Simulation summary

Task: estimate the HSE06 result for the (100) surface of Al5NP3As (Imm2) (7.5 Å film).
Answer: calculated min. direct gap 1.726 eV

Q: What does HISS give for Al2CS(110) (I-42d, no. 122) (7.1 Å film)?
A: The calculated min. direct gap is 2.747 eV.

Task: estimate the r2SCAN+D3(BJ) result for a sheet of Hf2S3Se (Pm) (4 layers).
Answer: calculated min. direct gap 1.245 eV

Q: What does HSE12s give for AlAg2BO4(100) (I-4, no. 82) (12.0 Å film)?
A: The calculated min. direct gap is 2.764 eV.